HSE06 gives a Si atom (bonded to 3 Si at 2.35 to 2.39 Å; 2.1 Å from the defect's centre; 0.7 Å into the Si0.5Ge0.5 from the interface) at a Si vacancy (charge -1; spin moment 1 μB; 2.1 Å into the Si0.5Ge0.5 from the interface) in a stack of pseudomorphic Si0.5Ge0.5/Si(001) (remark: one small model of the interface) a ground-state IAO charge of Si of -0.12 e.